At the PBEsol level, In2GaP3 (P1) shows a hole effective mass (harmonic mean over directions) of 0.144 m0. According to PBEsol, HfSiC₂ (#156) has a hole effective mass (harmonic mean over directions) of 1.033 m0, a Hill-averaged shear modulus GH of 43.37 GPa, an isotropic Young's modulus in the Voigt–Reuss–Hill (VRH) scheme of 120.3 GPa, a stiffness matrix element C11 of 301.7 GPa and a stiffness matrix element C12 of 99.82 GPa. According to r2SCAN+D3(BJ), HfSn₃Se₂S₆ (#12) (remark: doubtful) has a hole effective mass (harmonic mean over directions) of 0.561 m0. According to PBE+D3(BJ), In₆Se₅S (#8) has a hole effective mass (harmonic mean over directions) of 0.260 m0. According to LDA, AlGaTeSe (P3m1) has a hole effective mass (harmonic mean over directions) of 0.195 m0 and a mixing energy relative to Ga₂TeSe and Al₂TeSe in the P-6m2 structure of -6.925 meV/atom. At the rVV10 level, Mg₂SnSiN₄ (#7) (remark: doubtful) shows a hole effective mass (harmonic mean over directions) of 1.998 m0. According to r²SCAN, sulvanite-type Cu₃TaSe₄ has a hole effective mass (harmonic mean over directions) of 0.650 m0. According to r2SCAN+D3(BJ), a two-dimensional crystal of BiTeI (#156) (layer number N = 1) has a hole effective mass (harmonic mean over directions) of 0.760 m0.